DFT results

| formula | system | method | remark | log base 10 of the number of barrier crossings per second per open site from the gas at 25 °C and 1 Torr | log base 10 of the number of barrier crossings per second per open site from the gas at 250 °C and 1 Torr | log base 10 of the number of barrier crossings per second per open site from the gas at 600 °C and 1 Torr | decadic logarithm of the barrier-crossing rate constant in s⁻¹ from the adsorbed state at 25 °C | decadic logarithm of the barrier-crossing rate constant in s⁻¹ from the adsorbed state at 250 °C | decadic logarithm of the barrier-crossing rate constant in s⁻¹ from the adsorbed state at 600 °C |
|---|---|---|---|---|---|---|---|---|---|
| Si(111), with one F on each top Si atom | etch step (*Si)3SiF + NH3(g) → (*Si)3Si(NH2) + HF(g) (NH3 replacing F), 1.15 nm² cell | transition-state theory on r2SCAN+rVV10 | this method missed its lab check on barriers; the products lie above the transition state | -0.9 | 0.1 | 0.7 | 5.1 | 8.2 | 9.9 |